Computed values

## Ga₄InNAs₄ (space group #160), neutral N vacancy, 40-atom supercell, elemental reference states
SevenNet-0 (machine-learned potential) results
formation energy: 0.07 eV

## Hf4MoPd3 (space group P4/mmm), (110) surface, 9.2 Å film
DFT-HSE06 results
density of states within about 0.2 eV of the Fermi level: 0.626 states/eV per atom

## Pt₄S₄Se₃Te (space group #156), Cr dopant on a Pt site (next to 6 Se), on 1 of 12 sublattice sites
DFT (LDA) results
density of states within about 0.4 eV of the Fermi level: 0.248 states/eV per atom
spin polarisation near the Fermi level: 9.43 %
net spin moment of the cell: 2.793 μB
largest spin moment on one atom: 2.986 μB

## CoAuS₂ (space group #166), Mn dopant on a Co site, on 1 of 7 sublattice sites
DFT-PBEsol results
remark: doubtful: the moment doesn't fit the electron count, so bands are partly filled on this k-mesh
net spin moment of the cell: 2.444 μB
largest spin moment on one atom: 2.251 μB

## GaInAg₂Sr (space group #44), neutral Ga self-interstitial, simulation box of 25 atoms
HSEsol results
density of states within about 0.4 eV of the Fermi level: 0.343 states/eV per atom

## Co₂Rh₇ (space group #162), neutral Co vacancy, supercell of 27 atoms, under rhodium-rich conditions
PET-OMat-S (machine-learned potential) results
remark: not the ground state
formation energy: 1.92 eV

## AuCaSrSi₃ (space group #69), Ag dopant on an Au site, on 1 of 4 sublattice sites
r2SCAN+SOC results
density of states within about 0.4 eV of the Fermi level: 0.192 states/eV per atom

## Hf₃Si₃N₈ (space group #5)
HSE06@PBE results
computed widest gap near the Fermi level: 3.066 eV
computed gap between filled and empty levels: 3.066 eV

## Mg5Pd4Ni (space group P4/mmm), (110) surface, 8.5 Å film
DFT-HSE06 results
computed band gap: 0.00 eV

## ZrTiSe2Te2 (space group P2/m), sheet, 1 layer
DFT (LDA) results
work function: 5.27 eV

## WMo7 (space group R-3m), Mn substituting for Mo (site 1 of 3), 1 in 28
r2SCAN+rVV10 results
density of states within about 0.4 eV of the Fermi level: 0.573 states/eV per atom
spin polarisation near the Fermi level: 6.77 %
net spin moment of the cell: 3.346 μB
largest spin moment on one atom: 3.454 μB

## ZrNi2Te3 (space group P21/m)
r2SCAN+D3(BJ) results
density: 6.955 g/cm³
mean distance to the nearest neighbour: 2.561 Å
lattice constant a: 7.308 Å
lattice constant b: 3.891 Å
lattice constant c: 10.22 Å
β of the conventional cell: 103.7 °

## SnPd₄Ag (space group #216)
PET-OMat-S (machine-learned potential) results
formation energy: -0.09 eV/atom

## TaVSi (space group P-62m), neutral Si-on-V antisite, 27-atom cell
DFT-r2SCAN results
density of states within about 0.4 eV of the Fermi level: 0.537 states/eV per atom
spin polarisation near the Fermi level: -16.07 %
net spin moment of the cell: 7.794 μB
largest spin moment on one atom: 1.131 μB

## PdTl₂Br₄ (space group #123), neutral Br-on-Pd antisite, 28-atom supercell, elemental reference states
DFT-PBEsol results
remark: doubtful: it includes the strain energy of another functional's geometry
formation energy: 1.16 eV

## GaCu₂Ti (space group #225), (110) slab, 4.2-Å-thick slab
HSE03 results
remark: doubtful: it includes the strain energy of another functional's geometry
surface energy: 1.56 J/m2

## Fr₂Se₃ (space group #9), neutral He interstitial, supercell of 30 atoms, under selenium-rich conditions
DFT-PBEsol results
formation energy: 0.31 eV

## ZrSHBr (space group #160), atomically thin sheet, 1 ML
HSE06+D3(BJ) results
computed smallest direct gap: 3.001 eV

## Ni2AuSn (space group I4/mmm), As substituting for Sn, 1 in 8
DFT-HSE06 results
remark: doubtful
density of states within about 0.4 eV of the Fermi level: 0.350 states/eV per atom

## Y₂CBr₂ (space group #166), Si dopant on a C site, on 1 of 7 sublattice sites
HSE12 results
computed widest gap near the Fermi level: 1.485 eV
computed gap between filled and empty levels: 1.485 eV

## Ru₅TaSi₄ (space group #123), (101) slab, 5.7-Å-thick slab
DFT-HSE06 results
remark: doubtful: it includes the strain energy of another functional's geometry
surface energy: 2.75 J/m2

## LaRh (space group P21/m)
TM results
density of states within about 0.4 eV of the Fermi level: 0.521 states/eV per atom

## Mg2Pb5S4Se3 (space group Cm)
DFT-PBEsol results
computed widest gap near the Fermi level: 0.231 eV
computed gap between filled and empty levels: 0.231 eV

## InCuMg₂S₄ (space group #121), Cl dopant on a S site, on 1 of 16 sublattice sites
DFT-HSE06 results
remark: doubtful: a missing or small moment may come from starting with too little spin, or none
computed widest gap near the Fermi level: 1.526 eV
computed gap between filled and empty levels: 0.000 eV